wurtzite ZnO (space group P63mc), Mg on Zn's site next to a vacancy of Zn, charge 0, spin 1, about C1 symmetry, nucleus: O with 3 Zn at 2.00 to 2.01 Å, 3.66 Å from the atom with the most spin by PBEsol on HSE06 geometries → a_iso(¹⁷O) -8.60 MHz, ¹⁷O dipolar hyperfine coupling T (A∥ = a_iso + 2T) -27.8 MHz, eQV_zz/h at the ¹⁷O nucleus -2.76 MHz, Voronoi spin population of the atom 0.413 electrons
a free-standing (0001) film of 2 cation layers cut from wurtzite (P63mc) GaN, 2×2 cell, with 3 × (F⁻ added on the positive face and H⁺ added on the negative face) per 35 Å² cell by one-shot HSE06 on r²SCAN+rVV10 orbitals and geometries (remark: this method missed its lab check; sensitive to the arrangement of H; the k-mesh can miss a band edge) → ionisation energy I from bulk Ev at the surface with positive bound charge 7.88 eV, ionization energy from the bulk VBM at the negative polar surface 4.95 eV
bare W(110), bis(2,4-dimethylpentadienyl)ruthenium adsorbed, 1.13 nm² cell by optB88-vdW//r²SCAN+rVV10 (remark: not checked against measurements; crowded by its periodic images; the adsorbed molecule has a nearly broken bond) → molecular adsorption energy, E(surface + molecule) − E(surface) − E(molecule) -4.15 eV
quartz (SiO2) (space group P3221, #154), sulfur substituting for oxygen by HSE06 → emission FWHM at 300 K for electron capture in charge state +1 0.75 eV